DFT results

crystal  case  method  effective number of nearest neighbors of N  average bond distance of N to its bonded neighbors [Å]
rs-GaN with 8.33 cation% Be and 8.33 cation% Zr  fully relaxed, single Ga40Be4Zr4N48 SQS  r²SCAN+rVV10  5.2  2.068
sphalerite-structure AlN:(Sr,Ge) with 12.5 at.% Sr and 12.5 at.% Ge relative to all cations  fully relaxed, single Al36Sr6Ge6N48 SQS  r²SCAN+rVV10  3.5  1.905
Li and Ti co-doped wurtzite GaN (8.33% and 16.7% of cation sites, respectively)  fully relaxed, single Ga36Ti8Li4N48 SQS  r²SCAN+rVV10  3.9  1.946
h-BN-like Al0.75Sc0.25N with 6.25% Zr and 2.08% compensating vacancies on the cation sublattice, constrained to be planar  in-plane cell vectors of the wurtzite phase's (0001) plane scaled by +1% biaxial strain, one special quasi-random Al32Sc12Zr3N48 cell  r²SCAN+rVV10  3.8  1.936
planar-constrained hexagonal h-AlN with 4.17% of the cations replaced by In and 4.17% by Lu  fully relaxed, single Al44In2Lu2N48 SQS  r²SCAN+rVV10  4.5  1.962